Ca3Pd5Ga2 (P4/mbm, tetragonal) was studied in r2SCAN, where its Re ε_r at 633 nm wavelength equals -10 and its imaginary permittivity ε″ at 633 nm equals 11. TiCuZn6 (P4/mmm, tetragonal) was studied in r2SCAN, where its absorptive part of the interband relative permittivity at 0.5 eV equals 37, its absorptive part of the interband relative permittivity at 0.75 eV equals 34, its absorptive part of the interband relative permittivity at 1 eV equals 29, its absorptive part of the interband relative permittivity at 1.25 eV equals 30, its absorptive part of the interband relative permittivity at 1.5 eV equals 33 and its absorptive part of the interband relative permittivity at 2 eV equals 26.